Simulation summary

At the HSE03 level, Sc3Zn4Al2 [C2/m] shows a calculated band gap Eg of 0.00 eV.
According to DFT-PBEsol, MgScZr [P4/nmm] has an enthalpy of formation of -0.04 eV atom⁻¹.
According to SCAN, a Nb-on-Si substitution in MnP-type platinum silicide (1 out of 16) has an electronic DOS in a window of about ±0.4 eV centered on the Fermi energy of 0.265 states/eV per atom.
According to r²SCAN+SOC, Ga2IrHf5 [Fmmm] has an electronic DOS in a window of about ±0.4 eV centered on the Fermi energy of 0.956 states/eV per atom.
At the PBEsol+D3 level, a neutral Ga vacancy (site 4 of 4) in Ga8P7As [R3] (supercell size: 32 atoms, reference: pure elements) (remark: doubtful: it includes the strain energy of another functional's geometry) shows a ΔEf of 2.85 eV.
At the PET-OMat-S (machine-learned potential) level, Tl2MgSiTe3Se [Cm] shows an average volume per atom of 32.1 Å³ per atom.
At the DFT-r2SCAN level, the (100) facet of Cu5Pt4 [I4/mmm] (thickness t = 11.8 Å) shows an electronic DOS in a window of about ±0.2 eV centered on the Fermi energy of 0.655 states/eV per atom.
At the DFT-r2SCAN level, the (100) facet of Fe2BaSi2 [I4/mmm] (thickness t = 8.1 Å) shows a work function of 3.24 eV.